Simulation summary

Sr2Ag2SeSF2 (P4mm) by r²SCAN -> field gradient Vzz (Ag) -1.58 ×10²¹ V/m², field gradient's asymmetry (Ag) 0.96, field gradient Vzz (Se) 10.9 ×10²¹ V/m², field gradient's asymmetry (Se) 0.00, field gradient Vzz (S) 2.76 ×10²¹ V/m², field gradient's asymmetry (S) 0.00
Cu(O2)F3 (P2/m) by r²SCAN+rVV10 -> field gradient Vzz (Cu) 1.60 ×10²¹ V/m², field gradient's asymmetry (Cu) 0.65, quadrupole coupling size (Cu) 8.51 MHz, highest NQR line (Cu) 4.54 MHz, field gradient Vzz (O) 12.6 ×10²¹ V/m², field gradient's asymmetry (O) 0.21
cubic AmRbFr2Cl6 (Fm-3m) by r²SCAN+rVV10 -> field gradient Vzz (Fr) -0.70 ×10²¹ V/m², field gradient's asymmetry (Fr) 0.00, field gradient Vzz (Rb) 0.33 ×10²¹ V/m², field gradient's asymmetry (Rb) 0.00, quadrupole coupling size (Rb) 1.08 MHz, highest NQR line (Rb) 0.540 MHz
tetragonal AgVZr2N (P4/mmm) by r²SCAN -> field gradient Vzz (Zr) -12.2 ×10²¹ V/m², field gradient's asymmetry (Zr) 0.15, quadrupole coupling size (Zr) 52.1 MHz, highest NQR line (Zr) 15.6 MHz, field gradient Vzz (V) -10.6 ×10²¹ V/m², field gradient's asymmetry (V) 0.00
orthorhombic SnHfLiS4 (Imma) by r²SCAN -> field gradient Vzz (Li) -0.02 ×10²¹ V/m², field gradient Vzz (Hf) -9.03 ×10²¹ V/m², field gradient's asymmetry (Hf) 0.00, quadrupole coupling size (Hf) 736 MHz, highest NQR line (Hf) 158 MHz, field gradient Vzz (Sn) 2.14 ×10²¹ V/m²
Hg2CdS3 (Cc) by r²SCAN+rVV10 -> field gradient Vzz (Cd) -0.32 ×10²¹ V/m², field gradient's asymmetry (Cd) 0.45
monoclinic Y2Ca3Sb3O14 (C2/m) by r²SCAN -> field gradient Vzz (Y) 12.7 ×10²¹ V/m², field gradient's asymmetry (Y) 0.75
Ca7Pd2Au2 (Imm2) by r²SCAN -> field gradient Vzz (Pd) -4.16 ×10²¹ V/m², field gradient's asymmetry (Pd) 0.68, quadrupole coupling size (Pd) 66.5 MHz, highest NQR line (Pd) 18.5 MHz
Gd2Ag2SeS3 (Cm) by r²SCAN -> field gradient Vzz (Ag) 6.40 ×10²¹ V/m², field gradient's asymmetry (Ag) 0.08, field gradient Vzz (Se) 8.92 ×10²¹ V/m², field gradient's asymmetry (Se) 0.69
rhombohedral Pu3BaRb4O12 (R-3) by r²SCAN+U -> field gradient Vzz (Ba) -1.14 ×10²¹ V/m², field gradient's asymmetry (Ba) 0.00, quadrupole coupling size (Ba) 6.50 MHz, highest NQR line (Ba) 3.25 MHz
monoclinic Na3NiAsO7C (P21/m) by r²SCAN+U -> field gradient Vzz (As) -1.08 ×10²¹ V/m², field gradient's asymmetry (As) 0.12, quadrupole coupling size (As) 8.12 MHz, highest NQR line (As) 4.07 MHz
monoclinic ScLa2CaTe4 (P2/m) by r²SCAN+rVV10 -> field gradient Vzz (Ca) 0.13 ×10²¹ V/m², field gradient's asymmetry (Ca) 0.10, quadrupole coupling size (Ca) 0.130 MHz, highest NQR line (Ca) 0.028 MHz, field gradient Vzz (Sc) -0.17 ×10²¹ V/m², field gradient's asymmetry (Sc) 0.53